Calculated properties

cubic Nb3Ni (Pm-3m, #221)
functional: LDA
D(E) averaged from about 0.2 eV below to about 0.2 eV above EF: 1.382 states/eV per atom
average band velocity magnitude at EF: 3.567 10⁵ m/s

rhombohedral ZrVN2 (R-3m, #166)
functional: LDA
D(E) averaged from about 0.2 eV below to about 0.2 eV above EF: 0.466 states/eV per atom
average band velocity magnitude at EF: 4.616 10⁵ m/s

C15 LaRh2 (Fd-3m), on the lattice of LaPt2
functional: r2SCAN
remark: doubtful
D(E) averaged from about 0.2 eV below to about 0.2 eV above EF: 0.523 states/eV per atom

C15 CaNi2 (Fd-3m)
functional: revPBE
D(E) averaged from about 0.2 eV below to about 0.2 eV above EF: 0.969 states/eV per atom

hcp Cd (P63/mmc)
functional: PBE
D(E) averaged from about 0.2 eV below to about 0.2 eV above EF: 0.218 states/eV per atom
average band velocity magnitude at EF: 14.34 10⁵ m/s

hexagonal Ni3AgIn2 (P-6m2, #187)
functional: optB86b-vdW
D(E) averaged from about 0.2 eV below to about 0.2 eV above EF: 0.572 states/eV per atom

HfMo2 (Fd-3m)
functional: r2SCAN
D(E) averaged from about 0.2 eV below to about 0.2 eV above EF: 0.485 states/eV per atom

hexagonal VAl2 (P6/mmm, #191)
functional: WC
D(E) averaged from about 0.2 eV below to about 0.2 eV above EF: 0.926 states/eV per atom
average band velocity magnitude at EF: 2.411 10⁵ m/s